Q: What does r²SCAN give for Ag2As2Ba (No. 139) (under 4 GPa)?
A: The computed energy gap is 0.00 eV.

Q: What does rev-vdW-DF2 give for Al6Se5S (P3m1) (+3% biaxial strain in the (0001) plane)?
A: The hole effective mass (harmonic mean over directions) is 0.372 m_e, the strain energy is 14.32 meV/atom and the mean in-plane normal stress in the tension-positive convention is 3.032 GPa.

Task: estimate the HSE06 result for B3Cr5 (No. 140) ((001) in-plane biaxial strain of +0.75%).
Answer: average DOS within approximately ±0.4 eV of the Fermi level 0.520 states/eV per atom, strain energy 2.067 meV/atom and mean in-plane normal stress in the tension-positive convention 4.923 GPa

Q: What does TPSS give for Si5Sn (No. 13)?
A: The hole effective mass (harmonic mean over directions) is 0.190 m_e.

Q: What does HSE06 give for In5Ni4 (No. 139)?
A: The computed energy gap is 0.00 eV.

Q: What does r²SCAN give for CuF6LiNa (No. 149)?
A: The net magnetization is 0.11 μB per atom.

Task: estimate the SevenNet-l3i5 (machine-learned potential) result for BaCa3S4 (P4/mmm).
Answer: elastic constant C44 22.39 GPa, Poisson's ratio (Hill) 0.264, longitudinal wave speed cL in a polycrystal 5.294 km/s, isotropic aggregate VS 3.000 km/s and Debye temperature from elastic wave velocities 333.6 K

Q: What does PET-MAD-S 1.6 (machine-learned potential) give for Bi2Nb6Zn (No. 189)?
A: The heat of formation is 0.09 eV per atom.